With DFT-r2SCAN, we obtain for carbon on the oxygen site complexed with tantalum on the hafnium site in HfZrO₄ (Pc, no. 7) (polar orthorhombic phase, Hf and Zr in alternate (001) planes, charge -3, on the O site with 2 Hf at 2.13 to 2.25 Å and 2 Zr at 2.13 to 2.26 Å, atom: Ta with 1 C at 1.98 Å and 5 O at 2.11 to 2.27 Å, part of the defect) a QTAIM atomic charge of Ta in the ground state of 2.05 e. Calculations on a surface Ta atom (bonded to 5 N and H, and to C of the adsorbate; 0.7 Å below the adsorbate-free surface's top heavy atom; one of 2 alike) beside intact adsorbed InMe3 on TaN(100) (cubic, clean, distorted) (surface coverage 0.65 nm⁻²) with r2SCAN on r2SCAN+rVV10 geometries (remark: the thin slab distorts; the surface is metastable, as it has a lower form; at best metastable, as a reacted form is lower) yield an atoms-in-molecules (AIM) charge on Ta in the ground state of 1.84 e and a net Bader charge of the core-ionized tantalum atom, core-hole charge included of 1.34 e. With r2SCAN on r2SCAN+rVV10 geometries, we obtain for a surface Ta atom (bonded to 10 Ta, and to W and 2 Cl of the adsorbate; level with the adsorbate-free surface's top heavy atom; one of 4 alike) beside the adsorbed product of the step WCl5 → WCl4* + Cl* on clean Ta(110) (surface coverage 0.81 nm⁻²) (remark: the product may have lower forms) an atoms-in-molecules (AIM) charge on Ta in the ground state of 0.30 e, a net Bader charge of the core-ionized tantalum atom, core-hole charge included of -0.42 e and a range of initial-state Ta 4f7/2 core-level shifts among like atoms (max − min) of 0.44 eV. With r2SCAN on r2SCAN+rVV10 geometries, we obtain for a Ta atom (bonded to 5 Cl, and to 3 Co of the surface) of intact adsorbed TaCl5 on clean Co(0001) (surface coverage 1.19 nm⁻²) an atoms-in-molecules (AIM) charge on Ta in the ground state of 1.98 e, a net Bader charge of the core-ionized tantalum atom, core-hole charge included of 1.48 e, a ground-state local spin moment of Ta of -0.55 μB, a local spin moment of Ta in the presence of the core hole of -1.43 μB and an increase in the adsorbate's Bader electron population with the core hole (an overestimate of the charge transfer) of 1.26.